We ran PBEsol on Hf3SnSe2S6 in C2/m (remark: doubtful: it includes the strain energy of another functional's geometry) and found that its energy of mixing from Sn2SeS3 and Hf2SeS3 in the P-3m1 structure is 43.20 meV/atom. When HfSnSeS3 in C2/m is calculated with r2SCAN+D3(BJ), the energy of mixing from Sn2SeS3 and Hf2SeS3 in the P-3m1 structure is 48.71 meV/atom.